Simulation summary

crystal & space group & case & method & result \\
\hline
MgS$_{2}$Sn & #129 & at 4 GPa & LDA & hole mass (harmonic mean over directions) 0.753 m_e \\
calcite-type BInO$_{3}$ & - & -4.5% biaxial strain in the (10-10) plane & HSE06@PBE & calculated smallest direct gap 5.439 eV \\
Eu$_{3}$GeO$_{5}$ & #160 & - & PBE+U & volume 17.0 Å³/atom \\
Bi$_{4}$GeSnTe$_{8}$ & - & two-dimensional structure & HSE06 & calculated smallest direct gap 1.297 eV \\